Computed values

Compound, Symmetry, System, Method, Remark, Result, expt.
Ag2MgGeSe4, I-4, B on Ge's site, "the study of a defect (r²SCAN+rVV10, against HSE06's band edges)", -, E_f(defect) at E_F = (E_V + E_C)/2 for the most favorable chemical potentials 0.68 eV, -
O32PbTi15, #115, -, r²SCANh, -, calculated density 4.29 g cm⁻³, -
alpha-Bi2Pd, #12, (401)-oriented surface, r²SCAN, -, work function Φ 4.11 eV, -
SSbSc2, #62, (111)-oriented surface, RPBE, -, RPBE-calculated nitrogen adsorption energy ΔE_N* -0.77 eV, -
CaF6Zn2, #60, (111)-oriented surface, r²SCAN, -, surface energy σ 0.62 J m⁻², -
DyRhSb, #62, (201)-oriented surface, r²SCAN, -, work function Φ 3.58 eV, -
CrK4O4, #2, -, r²SCAN, the magnetic order is undecided, maximum on-site magnetic moment 1.49 Bohr magnetons; saturation magnetisation μ_0M_s 0.00 T; energy advantage of parallel spin alignment over the best alternative arrangement 0.0 meV per magnetic atom, -
Ag16In15OsTe24Se8, P1, -, r²SCAN+rVV10, -, calculated density 6.03 g cm⁻³; decomposition energy (negative if stable) 50 meV/atom; atomisation energy per atom 3.13 eV atom⁻¹, -
S4SrY2, #62, -, HSE06, -, calculated VBM–CBM gap 2.76 eV, band gap 3.1 eV (orthorhombic)
RbTmW2O8, C2/c, (110) surface, r²SCAN, -, r²SCAN adsorption energy E_ads of molecularly adsorbed H2 -0.10 eV, -
HgCd4Te5, I-4, -, r²SCAN, -, average volume per atom 35.3 A^3/atom, -
CuNaSe3Zr, #63, no spin, r²SCAN, -, formation enthalpy -1.25 eV atom⁻¹, -
GeNi4O8Ti, #216, "double counting: following, kelvin: 600", "r²SCAN+DMFT at 600 K, paramagnetic", -, "DMFT spectral gap in the paramagnetic state 4.5 eV; largest long-time local moment (z component, paramagnetic DMFT) 1.87 Bohr magnetons; maximum instantaneous local moment along a single axis (DMFT) 1.90 Bohr magnetons", -
BGe3V5, #193, (11-22)-oriented surface, r²SCAN, -, surface energy σ 2.22 J m⁻², -
Co4Ga3Ge, #146, -, r²SCAN, -, calculated density 8.82 g cm⁻³; decomposition energy (negative if stable) 50 meV/atom; atomisation energy per atom 4.03 eV atom⁻¹; density of states at the Fermi level 0.77 per eV per atom, -
NiAs-type magnesium telluride, -, N_Te, "the study of a defect (r²SCAN+rVV10, against HSE06's band edges, with one trapped carrier's self-interaction removed)", -, E_f(defect) at E_F = (E_V + E_C)/2 for the most favorable chemical potentials 2.11 eV, -
hexagonal La2O3, P-3m1, -, r²SCAN, -, static ε_r 26.1, static permittivity 30 (approximate)
Ge2LaMnRu, #119, -, r²SCAN, -, average volume per atom 18.8 A^3/atom, -
SSeSi, #14, (100)-oriented surface, r²SCAN+rVV10, -, ionisation energy 6.45 eV, -
Ni2NbIn, Fm-3m, "(221) surface, no spin", r²SCAN, -, work function Φ 4.42 eV, -
CrMo4, #87, -, r²SCAN, 53% if the elements aren't told apart, fraction of the Wulff shape covered by the predominant {hkl} family 35 %, -
titanyl sulfate (TiO(SO4)), #19, -, an optimally tuned hybrid (PBE-based), -, "calculated E_g,dir − E_g,fund (OT hybrid functional) 0.02 eV; tuned short-range Fock exchange fraction α 20.4 %; quadratic spread of the Wannier function used to tune the functional 1.15 Å²", -
Co5Ga4Mn, #166, -, r²SCAN, -, formation enthalpy -0.21 eV atom⁻¹, -
Br9CsK2Sb2, #164, -, r²SCAN+rVV10, -, calculated density 3.91 g cm⁻³; decomposition energy (negative if stable) 32 meV/atom; atomisation energy per atom 2.80 eV atom⁻¹, -
full-Heusler GeRu2Ti, -, -, r²SCAN, -, average volume per atom 13.8 A^3/atom, -
N4Sc2Zr3, #71, -, r²SCAN, -, formation enthalpy -1.84 eV atom⁻¹, -
F36RuY11, #1, -, r²SCAN0, -, calculated VBM–CBM gap 5.52 eV, -
MnO4V2, #141, (121)-oriented surface, r²SCAN, may be polar, surface energy σ 1.51 J m⁻², -
CuMg3Sc4, #123, (104)-oriented surface, PBEsol, -, surface energy σ 1.21 J m⁻², -
Ga3HoRu, #221, -, PBEsol, -, bulk modulus 126 GPa, -
Al7CoGd8O24, #2, -, r²SCAN, -, average volume per atom 10.4 A^3/atom, -
aluminum tantalate (AlTaO4), #13, (001)-oriented surface, r²SCAN+rVV10, -, E_vac − E_VBM (semilocal DFT) 7.73 eV; electron affinity χ from a semilocal functional 3.50 eV, -